At the r2SCAN level, Ti2TaNbN4(100) in I4/mmm (8.6 Å slab) shows a density of states within about 0.2 eV of the Fermi level of 0.466 states/eV per atom. At the HSE06 level, Ti2Ru4PtAl3 in R3m shows a density of states within about 0.2 eV of the Fermi level of 0.270 states/eV per atom. At the PBEsol level, Pd5Se(010) in C2/m (10.8 Å slab) shows a density of states within about 0.2 eV of the Fermi level of 0.873 states/eV per atom. At the HISS level, a (110)-oriented film of HfCu2In (with a thickness of about 9 Å) shows a density of states within about 0.2 eV of the Fermi level of 0.290 states/eV per atom. According to HSE06, the (110) surface of Sc8C2O in C2/m (16.8 Å film) has a density of states within about 0.2 eV of the Fermi level of 0.747 states/eV per atom. According to r²SCAN+SOC, MgScGa(10-10) in P63/mmc (16.4 Å slab) has a density of states within about 0.2 eV of the Fermi level of 0.640 states/eV per atom. According to HSE06, the (001) surface of InSn2 in I4/mmm (14.7 Å film) (remark: doubtful) has a density of states within about 0.2 eV of the Fermi level of 0.423 states/eV per atom. According to HISS, TaPt8(001) in I4/mmm (7.8 Å slab) has a density of states within about 0.2 eV of the Fermi level of 0.737 states/eV per atom.